Q: What does r2SCAN + Landauer transport give for the (10-13)[1-210] symmetric tilt grain boundary in hcp Os (remark: this method missed its lab check; may not be converged)?
A: The RA is 0.420 fΩ m², the mean electron reflection probability is 38.5 % and the conductance per area from the Landauer formula is 0.9150 ×10¹⁵ S/m².

Q: What does DFT-HSE06 give for chromium incorporated on the silicon sublattice (Cr_Si) in 4H-silicon carbide (P6₃mc, #186) (4H polytype, charge 0, spin 1, on the quasi-cubic site of Si, about C3v symmetry, nucleus: Si with 4 C at 1.88 to 1.89 Å, 3.07 Å from the atom with the most spin, mean of 9 alike) (remark: the isotropic part lacks core polarization)?
A: The ²⁹Si a_iso is -14.7 MHz and the A_dip(²⁹Si) (A∥ = A_iso + 2A_dip) is -1.11 MHz.

Q: What does DFT-r2SCAN give for a N₂ molecule at an interstitial site in amorphous InGaZnO with an In:Ga:Zn ratio of 3:2:1 (relative to N₂ gas with EF at the conduction band minimum, for a void-adjacent site whose q = 0 configuration is molecular N₂ with neither N metal-bound) (remark: a learned potential made the glass; not checked against measurements; without dispersion; one site in one model)?
A: The ΔEf (charge 0) is 1.25 eV.

Task: estimate the DFT-HSE06 result for ruthenium incorporated on the aluminum sublattice (Ru_Al) in aluminum nitride (AlN).
Answer: closest ruthenium–nitrogen distance, charge state +2 1.86 Å, magnitude of the Ru displacement from its lattice site for defect charge +2 0.12 Å, closest ruthenium–nitrogen distance, charge state +1 1.93 Å, magnitude of the Ru displacement from its lattice site for defect charge +1 0.15 Å, closest ruthenium–nitrogen distance, charge state 0 2.01 Å and magnitude of the Ru displacement from its lattice site for defect charge 0 0.22 Å

Task: estimate the PBEsol + Boltzmann transport with a constant relaxation time result for Sr3Al2Sn2 (Immm) (r2SCAN structure, axes a < b < c) (remark: the same calculation in r2SCAN missed its lab check on Hall coefficients for a constant mean free path; a component's sign depends on the scattering that is assumed; so anisotropic that a polycrystal's value can lie far from the mean).
Answer: ordinary low-field Hall coefficient RH for B ∥ a at 295 K (negative for electrons) 1.84 ×10⁻¹⁰ m³/C, low-field Hall coefficient R0 for H ∥ b at T = 295 K -2.17 ×10⁻¹⁰ m³/C, ordinary weak-field Hall coefficient at 295 K with the field along the c axis (negative for electron-like carriers) 5.33 ×10⁻¹⁰ m³/C and direction-averaged initial slope dρ_H/dB of the ordinary Hall resistivity at 295 K (negative if electron-like) 1.67 ×10⁻¹⁰ m³/C

Task: estimate the r2SCAN+rVV10 result for the etch step (*O)3SiF + HCl(g) → (*O)2SiClF + *OH (HCl breaking the Si-O back bond) on a-SiO₂ surface, OH coverage 4.1 nm⁻² (initial bond lengths at one Si site: Si–F 1.59 Å, Si–O 1.60, 1.63, 1.63 Å, cell area 1.45 nm²) (remark: one patch of a glass that a learned potential made; one site of one small amorphous model; the reference surface relaxed to a lower form; the surface is metastable, as it has a lower form).
Answer: r(Si–Cl) for the newly formed bond, product 2.04 Å and r(O–H) for the newly formed bond, product 0.96 Å

Task: estimate the DFT-r2SCAN result for Re at the Σ7 (321)[1̄11] STGB of bcc Mo (solute at its minimum-energy site, area per solute 0.93 nm²).
Answer: minimum Re-Mo distance from the solute 2.51 Å, QTAIM charge of the Re solute -0.85 e and rhenium solute atomic volume from Voronoi analysis 15.2 Å³

Task: estimate the r2SCAN+rVV10 result for V(NEtMe)4 adsorbed on bare Cu(111) (associative (non-dissociative) adsorption at 0.67 nm⁻²).
Answer: Q_Bader(adsorbate), net 0.09 e, change in surface work function due to the adsorbate -1.04 eV and size of the Hirshfeld-partitioned spin moment on the adsorbed species 0.96 μB

Q: What does scalar-relativistic r2SCAN give for the Mg–Sn pair (neutral atoms, isolated) (lowest electronic state found, head-on collision, vs. center-of-mass energy) (remark: not checked against measurements)?
A: The minimum interatomic separation R_min in a collision at 1000 eV is 0.523 Å and the minimum interatomic separation R_min in a collision at 3000 eV is 0.3523 Å.

Q: What does HSE06 at r2SCAN's lattice give for B on C's site next to interstitial H in C (Fd-3m) (charge 0, C1 but nearly Cs symmetry, local vibrational mode: the highest of 3, an asymmetric C-H-B stretch)?
A: The mode frequency (harmonic) is 2775 cm-1.

Task: estimate the one-shot HSE06 on r2SCAN+rVV10 orbitals and geometries result for an m-ZrO₂ (1̄01) slab in vacuum (P21/c, 12 cation layers) (adsorbate-free) (remark: not checked against measurements).
Answer: surface energy (mean of both faces) 1.37 J/m2 and ΔE vs. bulk monoclinic (P21/c) 251.4 meV per cation

Q: What does PBEsol ΔSCF on r2SCAN+rVV10 geometries give for a C atom (in CH3; bonded to 3 H, and to 2 Ru of the surface) of reacted AlMe2(OiPr) (split into C4H10AlO (on Al and Ru) and CH3 (on Ru)) on clean RuAl(110) (adsorption density 1.00 nm⁻²) (remark: its lab check passed, but had no case like this; other products may be lower)?
A: The binding energy Eb of the carbon 1s level with respect to the Fermi energy after calibration to one experimental line is 284.04 eV.

Q: What does one-shot HSE06 on r2SCAN+rVV10 orbitals and geometries give for a free-standing HfO₂ slab (parent phase: polar orthorhombic Pca21, orientation: (100), cation layers: 6) (polar axis along c, each face with 1 × (2 N substituted for 3 O) per 25 Å² surface cell) (remark: not checked against measurements; the k-mesh can miss a band edge)?
A: The mean ionization potential (IP) of the top and bottom surfaces is 6.81 eV, the EA (average of both surfaces) is 2.55 eV and the calculated VBM–CBM gap (counting any surface states) is 4.26 eV.

Task: estimate the HSE06 on r2SCAN geometries result for an H atom (of a hydroxyl; nearest O at 0.985 and 1.71 Å; its O has Zn at 1.98 Å (which has 4 O), In at 2.06 Å (5 O)) at interstitial H (charge +1; as a hydroxyl; nearest metals Zn at 2.3 Å, Ga at 2.5 Å, Zn at 2.5 Å, In at 2.6 Å and Zn at 2.9 Å) in amorphous In-Ga-Zn-O (In:Ga:Zn = 1:1:4) (remark: such values missed their lab check, which had only other elements; a learned potential made the glass; includes a lasting rearrangement of the glass).
Answer: quadrupolar coupling C_Q(²H) 0.225 MHz and EFG tensor asymmetry 0.07

Task: estimate the DFT (LDA) result for wurtzite AlN with Mg on 16.7% of the cation sites and Ta on 8.33% of the cation sites ((0001) film at +3% biaxial strain, one quasi-random Al36Mg8Ta4N48 cell, uniform polarization reversal through the layered hexagonal structure) (remark: not checked against measurements).
Answer: polarization switching barrier 87.5 meV per formula unit, energy difference between the reversed and initial states at fixed dopant positions 5.7 meV per formula unit and Ps = ΔP/2 along the c axis 109.0 μC/cm²

Q: What does HSE06 on r2SCAN geometries give for an O atom (bonded to 1 In, 1 Ga and 3 Zn; to 1 In, 1 Ga and 2 Zn without the defect; 3.93 Å from the defect) at an O vacancy (charge 0; the missing O was bonded to 1 In, 1 Ga and 2 Zn; nearest metals Zn at 1.6 Å, In at 1.9 Å, Zn at 2.3 Å, Ga at 2.5 Å and Zn at 3.2 Å) in amorphous In-Ga-Zn-O (In:Ga:Zn = 1:1:2) (remark: such values missed their lab check; a learned potential made the glass; it may ionize in a larger cell; includes a lasting rearrangement of the glass)?
A: The nuclear quadrupole coupling constant C_Q of ¹⁷O is -1.98 MHz.

Q: What does scalar-relativistic r2SCAN give for the Ar–Mn pair (neutral atoms, isolated) (lowest electronic state found, relative to the separated-atom limit) (remark: not checked against measurements)?
A: The pair potential V(r) at r = 1.8 Å is 3.658 eV, the pair potential V(r) at r = 2 Å is 1.896 eV, the pair potential V(r) at r = 2.2 Å is 1.080 eV, the pair potential V(r) at r = 2.4 Å is 0.667 eV, the pair potential V(r) at r = 2.6 Å is 0.432 eV and the pair potential V(r) at r = 2.8 Å is 0.283 eV.

Q: What does r2SCAN + a Boltzmann size-effect model give for η2-CuAl (C2/m, #12) ((111) surface orientation, in-plane transport direction orthogonal to [11̄0], no grain boundaries, purely diffuse surface scattering) (remark: not checked against measurements; its bulk resistivity comes from a calculation that missed its lab check)?
A: The resistivity of a 5 nm wide square wire at 295 K is 26.5 μΩ·cm, the resistivity of a 10 nm wide square wire at 295 K is 15.4 μΩ·cm and the resistivity of a 20 nm wide square wire at 295 K is 9.72 μΩ·cm.

Task: estimate the DFT-r2SCAN result for interstitial oxygen (Oᵢ) in hexagonal lanthana (P3̄m1, #164) (charge -2, atom: O with 6 La at 2.58 to 2.60 Å and 8 O at 2.65 to 3.07 Å, part of the defect).
Answer: ground-state Bader charge of O -1.34 e

Task: estimate the HSE06 on r2SCAN geometries result for a Zn atom (neighbours O at 1.89, 1.96, 1.96 and 2.07 Å; nearest metal Ga at 2.99 Å; 5.54 Å from the defect) at an O vacancy holding one H (charge 0; as H on metal; the missing O was bonded to 2 In and 1 Zn; nearest metals Zn at 1.7 Å, In at 2.3 Å, In at 2.4 Å, Ga at 3.2 Å and Ga at 3.7 Å) in InGaZnO₄ (amorphous, low density, 4.75 g/cm³) (remark: a learned potential made the glass; this form is never the stable one in HSE06).
Answer: integrated s spin density within the atom's PAW sphere 0.002 electrons, l = 1 projected spin population in the atom's PAW augmentation sphere 0.003 electrons and atomic d spin population ρd within the PAW radius 0.002 electrons

Q: What does PBE0-D3(BJ)//ωB97X-D3(BJ) give for the gas-phase dissociative ionization e⁻ + BMe2(SiCl3) → BMe2 + SiCl3⁺ + 2 e⁻ (remark: not checked against measurements)?
A: The thermochemical threshold Eth(0 K) is 11.65 eV.

Task: estimate the rev-vdW-DF2//r2SCAN+rVV10 result for the reaction AsH2* + H* → AsH* + H2(g) (elimination from an adsorbed fragment; the group's H leaves with the other site's H) at neighbouring atoms of two dimers in one row (Si-AsH2 and Si-H) on otherwise H-passivated Si(001)-2×1 surface (surface supercell of 2.36 nm²) (remark: not checked against measurements; its electronic state is in doubt; the path's product lies well above the lowest).
Answer: reaction energy to the separated products 2.02 eV and energy cost of desorbing the gaseous product from the surface 0.04 eV

Q: What does HSE06//r2SCAN+rVV10 give for the removal of one surface atom as H2O(g) on hydroxylated wurtzite ZnO(0001) (5.6 bridging OH/nm²) following adsorption of 5.5 HF/nm² (cell area 1.08 nm²) (remark: not checked against measurements; a rebuilt layer, which a real surface needn't reach; an upper bound; the polar slab has an unscreened field)?
A: The energy cost of removal at the easiest site found, with any ligands abstracted from the surface is 1.18 eV.

Task: estimate the r2SCAN-D4/SMD//B3LYP-D4 with 12 explicit outer waters result for the dissociation of aqueous [MoO₂(H₂O)₄]²⁺ into [MoO₂(OH)(H₂O)₃]⁺ and H⁺ (remark: the same calculation in ωB97M-V/SMD missed its lab check; the method's mean absolute error on like measurements is 2.6 log units).
Answer: pKa value at 25 °C -4.5

Task: estimate the optB88-vdW//rev-vdW-DF2 result for the decomposition of surface-bound CH₂CH₂OH to surface-bound CH₂CHOH and hydrogen adatom on W(110) (remark: not checked against measurements).
Answer: energy change of the surface reaction, each species adsorbed on its own -0.48 eV

Task: estimate the r2SCAN+rVV10 result for cobalt cluster (n = 2) on a bare TiN(100) substrate (lowest-energy 2D structure, lying flat).
Answer: d_min(Co-Co) in the cluster 2.22 Å, closest contact with a surface N atom 1.82 Å, Bader net charge on the supported cluster (positive = electron-deficient) -0.15 e, Hirshfeld net spin population N↑ − N↓ of the cluster 3.6 μB and adhesion energy of the cluster to the support, without cluster relaxation energy (positive = attractive) 3.77 eV

Q: What does rev-vdW-DF2 give for the band of the bend of CH bonded to two C (mixed with the C-C stretch of CH bonded to two C; bend of OH bonded to two Al and Hf; the 2nd highest in wavenumber of 7 such; one mode per cell) at the reacting site after the step O-H* + Hf(MeCp)2Me(OMe) → O-Hf(MeCp)2(OMe)* + CH4 on (0001)-oriented α-Al₂O₃ with a hydroxylated surface (15.3 bridging OH sites/nm²) (simulation cell of 1.4 nm²) (remark: not checked against measurements; the product may have lower forms)?
A: The out-of-plane IR intensity per cell is 17 km/mol.

Task: estimate the dielectric-dependent range-separated hybrid r2SCAN result for substitutional Nb–S vacancy complex, with Nb at the Mo site, in freestanding monolayer 2H-MoS₂ (remark: such values missed their lab check).
Answer: trap level Et − Ev (+1/0) 0.12 eV, trap depth Ec − Et (+1/0) 2.64 eV, Fermi-level position of the +1/0 charge-state transition, with the vacuum level as zero -6.54 eV, trap level Et − Ev (0/−1) 1.13 eV, trap depth Ec − Et (0/−1) 1.62 eV and Fermi-level position of the 0/-1 charge-state transition, with the vacuum level as zero -5.53 eV

Task: estimate the DFT-r2SCAN result for an N-vacancy center plus extra S in the near-interface region of the Si₃N₄/Si(001) structure (in the silicon, 0.1 Å away from interface 1) (remark: one site in one model; one charge is only metastable; the same calculation in HSE06 missed its lab check).
Answer: Fermi energy relative to the Si VBM at which charge states +1 and 0 are equally stable 0.90 eV and Fermi energy relative to the Si VBM at which charge states 0 and -1 are equally stable 1.09 eV

Task: estimate the ωB97M-V//PBE0-D3(BJ) result for the gas-phase reaction Bi(NEtMe)3 → BiH(NEtMe)2 + MeN=CHMe (remark: not checked against measurements).
Answer: single-step enthalpy barrier at 298 K 195.2 kJ mol⁻¹, Gibbs free energy of activation at 298 K and 1 bar (one step) 195 kJ mol⁻¹, Gibbs free energy of activation at 500 K and 1 bar (one step) 195 kJ mol⁻¹ and Gibbs free energy of activation at 700 K and 1 bar (one step) 194 kJ mol⁻¹

Q: What does ωB97M-V/C-PCM//B3LYP-D4 give for Si–N bond cleavage by aqueous HF₂⁻ in the silicon nitride cluster model Si(OH)₃-N(SiH₃)₂ (3 additional explicit water molecules, 1 M etchant, associative mechanism) (remark: this method missed its lab check)?
A: The ΔG of the product complex vs. separated reactants (25 °C) is -27.5 kJ mol⁻¹.

Task: estimate the harmonic transition-state theory on r2SCAN+rVV10//rev-vdW-DF2 result for the reaction SiH2OH* → SiH2* + OH* on Ru(10-11) (remark: the same calculation in rev-vdW-DF2 missed its lab check on barriers; the barrier may be far too high, as the path may not begin at the reactant's lowest pose; no saddle, as the path falls straight to the products).
Answer: 200 °C forward rate constant, log10(k/s⁻¹) 0.9, 300 °C forward rate constant, log10(k/s⁻¹) 2.8, 400 °C forward rate constant, log10(k/s⁻¹) 4.1 and log10 of the reverse reaction rate per site in s⁻¹ at unit coverages and 300 °C 7.1